Simulation summary

compound & symmetry & case & functional & remark & result \\
\hline
Au (gold) & Im-3m & - & r2SCAN+D3(BJ) & doubtful & D(E) averaged from about 0.2 eV below to about 0.2 eV above EF 0.266 states/eV per atom; mean Fermi speed 15.01 10⁵ m/s \\
fluorite-type AuIn2 & - & - & DFT (r2SCAN) & - & D(E) averaged from about 0.2 eV below to about 0.2 eV above EF 0.331 states/eV per atom; mean Fermi speed 12.09 10⁵ m/s \\
TaNbCo6 & P4/mmm & - & DFT (r2SCAN) & - & D(E) averaged from about 0.2 eV below to about 0.2 eV above EF 0.816 states/eV per atom \\
CoPt2NiAl4 & Amm2 & - & BLYP & - & D(E) averaged from about 0.2 eV below to about 0.2 eV above EF 0.440 states/eV per atom \\
PtIr3 & P2/m & - & DFT-PBE & - & D(E) averaged from about 0.2 eV below to about 0.2 eV above EF 1.301 states/eV per atom; mean Fermi speed 4.659 10⁵ m/s \\
CuCdO2 & P3m1 & - & DFT-PBEsol & - & D(E) averaged from about 0.2 eV below to about 0.2 eV above EF 0.736 states/eV per atom; mean Fermi speed 1.885 10⁵ m/s \\
PrScAgZn & P4mm & - & DFT-PBEsol & - & D(E) averaged from about 0.2 eV below to about 0.2 eV above EF 2.628 states/eV per atom; electron spin polarization in an energy window around EF 70.73 %; highest spin moment of any atom 2.119 μB \\
W2Mo2Ru3Rh & Pm & -2.4% uniaxial strain along [100] & DFT (r2SCAN) & - & D(E) averaged from about 0.2 eV below to about 0.2 eV above EF 0.758 states/eV per atom; E_strain 8.838 meV per atom; σ (uniaxial, tension positive) -7.638 GPa \\